{"formula": "rhombohedral ScGaP2", "sg": "R3m, No. 160", "xc": "r2SCAN", "density [g/cm³]": 3.58, "formation energy ΔE_cp relative to the most competing phases [meV atom⁻¹]": 278, "atomization energy per atom [eV per atom]": 4.24}
{"formula": "tetragonal Rb2CaH4", "sg": "I4/mmm, No. 139", "xc": "r2SCAN", "density [g/cm³]": 2.40, "formation energy ΔE_cp relative to the most competing phases [meV atom⁻¹]": 4}
{"formula": "SrO2", "sg": "Pnma", "experiment": "SrO2 (I4/mmm): density = 4.78 g/cm³", "xc": "r²SCAN+rVV10", "density [g/cm³]": 4.47, "formation energy ΔE_cp relative to the most competing phases [meV atom⁻¹]": 29, "atomization energy per atom [eV per atom]": 4.68}
{"formula": "orthorhombic YAlGe", "sg": "Cmcm, No. 63", "xc": "r2SCAN", "density [g/cm³]": 5.15, "formation energy ΔE_cp relative to the most competing phases [meV atom⁻¹]": -28, "atomization energy per atom [eV per atom]": 4.59, "density of states at the Fermi energy [per eV per atom]": 0.26}
{"formula": "Ca2CdUO6", "sg": "P21/c", "xc": "r2SCAN", "density [g/cm³]": 6.29, "formation energy ΔE_cp relative to the most competing phases [meV atom⁻¹]": 35, "atomization energy per atom [eV per atom]": 5.74}
{"formula": "cubic Pt7Ga", "sg": "Fm-3m, No. 225", "xc": "r2SCAN", "density [g/cm³]": 19.53, "formation energy ΔE_cp relative to the most competing phases [meV atom⁻¹]": 17, "density of states at the Fermi energy [per eV per atom]": 1.28}
{"formula": "rhombohedral Ba3Au", "sg": "R-3m, No. 166", "xc": "r2SCAN", "density [g/cm³]": 4.59, "atomization energy per atom [eV per atom]": 2.78}
{"formula": "orthorhombic Ta2W5Ru", "sg": "Fmmm, No. 69", "xc": "PBE", "density [g/cm³]": 17.61, "formation energy ΔE_cp relative to the most competing phases [meV atom⁻¹]": 63, "atomization energy per atom [eV per atom]": 8.20, "density of states at the Fermi energy [per eV per atom]": 0.63}
{"formula": "Sr4Re7O28Cl", "sg": "P2", "xc": "r2SCAN", "density [g/cm³]": 4.07, "formation energy ΔE_cp relative to the most competing phases [meV atom⁻¹]": 21, "atomization energy per atom [eV per atom]": 5.72}
{"formula": "PdSiAs", "sg": "P213", "xc": "r2SCAN", "density [g/cm³]": 6.60, "formation energy ΔE_cp relative to the most competing phases [meV atom⁻¹]": 231, "atomization energy per atom [eV per atom]": 4.05, "density of states at the Fermi energy [per eV per atom]": 0.66}
{"formula": "Ni4Be3Si", "sg": "Im-3m", "xc": "r2SCAN", "density [g/cm³]": 6.47, "formation energy ΔE_cp relative to the most competing phases [meV atom⁻¹]": 10, "atomization energy per atom [eV per atom]": 4.82, "density of states at the Fermi energy [per eV per atom]": 0.56}
{"formula": "monoclinic LaAcI2Br4", "sg": "Pm, No. 6", "xc": "r²SCAN+rVV10", "density [g/cm³]": 5.60, "formation energy ΔE_cp relative to the most competing phases [meV atom⁻¹]": 14, "atomization energy per atom [eV per atom]": 4.27}
{"formula": "cubic rubidium fluoride (RbF)", "sg": "Pm-3m, No. 221", "experiment": "RbF (Fm-3m): cohesive energy = 171.5 kcal/mol; RbF (rock salt, Fm-3m): density = 3.843 g/cm³ (300 K, X-ray density)", "xc": "r²SCAN+rVV10", "density [g/cm³]": 4.64, "atomization energy per atom [eV per atom]": 3.74}
{"formula": "orthorhombic Tc2BeB", "sg": "Amm2, No. 38", "xc": "r2SCAN", "density [g/cm³]": 8.80, "formation energy ΔE_cp relative to the most competing phases [meV atom⁻¹]": 96, "atomization energy per atom [eV per atom]": 5.98, "density of states at the Fermi energy [per eV per atom]": 0.53}
{"formula": "ZnP4", "sg": "P41212", "xc": "r2SCAN", "density [g/cm³]": 3.43, "atomization energy per atom [eV per atom]": 3.15}
{"formula": "orthorhombic rubidium tetrafluoroaluminate (RbAlF4)", "sg": "Amm2, No. 38", "xc": "r2SCAN", "density [g/cm³]": 3.52, "formation energy ΔE_cp relative to the most competing phases [meV atom⁻¹]": 31, "atomization energy per atom [eV per atom]": 4.93}